HSE06 hybrid DFT predicts that Mg replacing In (Mg_In) in c-In₂O₃ (charge +1, spin 1, on the In site with 6 O at a mean 2.19 Å, about C1 symmetry, nucleus: O with 1 Mg at 2.08 Å and 3 In at 2.19 to 2.32 Å, 3.39 Å from the atom with the most spin) (remark: a lower, rearranged state exists) has a net p-electron spin within the atom's projector augmented-wave sphere of 0.201 electrons.

HSE06 hybrid DFT predicts that N on O's site in monoclinic ZrO2 in P21/c (charge +2, spin 1/2, on the O site with 3 Zr at a mean 2.09 Å, about C1 symmetry, nucleus: O with 1 N at 1.38 Å and 3 Zr at 2.29 to 2.30 Å, 1.38 Å from the atom with the most spin) has a net p-electron spin within the atom's projector augmented-wave sphere of 0.093 electrons.

HSE06 hybrid DFT gives Zr on Si's site next to a vacancy of O in α-quartz SiO2 in P3221 (charge -1, spin 1/2, about C1 symmetry, nucleus: O with 2 Si at 1.60 to 1.62 Å, 3.63 Å from the atom with the most spin) a net p-electron spin within the atom's projector augmented-wave sphere of 0.003 electrons.

HSE06 hybrid DFT predicts that Co on Hf's site in monoclinic HfO2 in P21/c (charge -1, spin 2, about C1 symmetry, nucleus: O with 3 Hf at 2.12 to 2.22 Å and 1 Co at 2.17 Å, 2.17 Å from the atom with the most spin) has a net p-electron spin within the atom's projector augmented-wave sphere of 0.073 electrons.

HSE06 hybrid DFT gives interstitial Al (Alᵢ) in alpha-Al₂O₃ (charge +2, spin 1/2, about C3 symmetry, nucleus: O with 4 Al at 1.77 to 2.11 Å, 1.77 Å from the atom with the most spin, mean of 3 alike) (remark: this charge is never the stable one) a net p-electron spin within the atom's projector augmented-wave sphere of 0.009 electrons.

HSE06 hybrid DFT predicts that the complex formed by a Ga-site vacancy and Ge replacing Ga (V_Ga–Ge_Ga) in β-Ga₂O₃ in C2/m, monoclinic (charge -1, spin 1/2, on the Ga site with 4 O at a mean 1.84 Å and the Ga site with 4 O at a mean 1.84 Å, about Cs symmetry, nucleus: O with 3 Ga at 1.84 to 1.96 Å, 2.47 Å from the atom with the most spin) (remark: this charge is never the stable one) has a net p-electron spin within the atom's projector augmented-wave sphere of 0.041 electrons.

HSE06 hybrid DFT predicts that Sb replacing Hf (Sb_Hf) in ordered Hf₀.₅Zr₀.₅O₂ in Pc, monoclinic (polar orthorhombic phase, Hf and Zr in alternate (001) planes, charge -2, spin 1/2, about C1 symmetry, nucleus: O with 2 Zr at 2.00 to 2.23 Å and 1 Hf at 2.11 Å, 2.23 Å from the atom with the most spin) (remark: this charge is never the stable one; a lower, rearranged state exists) has a net p-electron spin within the atom's projector augmented-wave sphere of 0.014 electrons.

HSE06 hybrid DFT gives interstitial Al in wurtzite AlN in P63mc (charge 0, spin 1/2, about Cs symmetry, nucleus: N with 5 Al at 1.85 to 2.11 Å, 3.26 Å from the atom with the most spin) a net p-electron spin within the atom's projector augmented-wave sphere of 0.033 electrons.

HSE06 hybrid DFT predicts that the complex formed by a Zn-site vacancy and In replacing Zn (V_Zn–In_Zn) in OZn (charge +1, spin 1, about Cs symmetry, nucleus: O with 3 Zn at 2.00 to 2.02 Å, with the most spin, mean of 2 alike) has a net p-electron spin within the atom's projector augmented-wave sphere of 0.689 electrons.

HSE06 hybrid DFT predicts that the complex formed by a N-site vacancy and an O antisite on the N site (V_N–O_N) in N₂OSi₂ in Cmc2₁, orthorhombic (charge -1, spin 1/2, about C1 symmetry, nucleus: O with 2 Si at 1.63 to 1.65 Å, part of the defect, 2.59 Å from the atom with the most spin) has a net p-electron spin within the atom's projector augmented-wave sphere of 0.007 electrons.

HSE06 hybrid DFT predicts that interstitial Ta (Taᵢ) in beta-N₄Si₃ (charge +3, spin 1, about S6 symmetry, nucleus: N with 3 Si at 1.78 to 1.80 Å and 1 Ta at 2.34 Å, 2.34 Å from the atom with the most spin, mean of 6 alike) has a net p-electron spin within the atom's projector augmented-wave sphere of -0.007 electrons.

HSE06 hybrid DFT predicts that the complex formed by interstitial O and Hf replacing In (Oᵢ–Hf_In) in GaInO₄Zn in P2/m, monoclinic (Ga and Zn ordered in rows, charge +2, spin 1/2, on the In site with 6 O at a mean 2.19 Å, about Cs symmetry, nucleus: O with 1 O at 1.32 Å and 2 In at 2.26 to 2.27 Å, part of the defect, 1.32 Å from the atom with the most spin) has a net p-electron spin within the atom's projector augmented-wave sphere of 0.322 electrons.

HSE06 hybrid DFT gives interstitial Ni in wurtzite GaN in P63mc (charge +2, spin 1, about C3v symmetry, nucleus: N with 4 Ga at 1.99 to 2.01 Å and 1 Ni at 2.32 Å, 2.32 Å from the atom with the most spin, mean of 3 alike) a net p-electron spin within the atom's projector augmented-wave sphere of 0.049 electrons.

HSE06 hybrid DFT gives a Ge-site vacancy (V_Ge) in rutile GeO₂ (charge -2, spin 1, about Ci symmetry, nucleus: O with 3 Ge at 1.88 to 1.93 Å, 2.48 Å from the atom with the most spin, mean of 2 alike) a net p-electron spin within the atom's projector augmented-wave sphere of 0.060 electrons.

HSE06 hybrid DFT gives interstitial N (Nᵢ) in zinc-blende BN (charge 0, spin 1/2, about D2 symmetry, nucleus: N with 4 B at 1.53 to 1.58 Å, 2.24 Å from the atom with the most spin, mean of 4 alike) a net p-electron spin within the atom's projector augmented-wave sphere of 0.025 electrons.

HSE06 hybrid DFT predicts that interstitial O (Oᵢ) in rutile O₂Sn in P4₂/mnm, tetragonal (charge +1, spin 1/2, about C1 symmetry, nucleus: O with 3 Sn at 2.05 to 2.10 Å, 2.67 Å from the atom with the most spin) has a net p-electron spin within the atom's projector augmented-wave sphere of 0.009 electrons.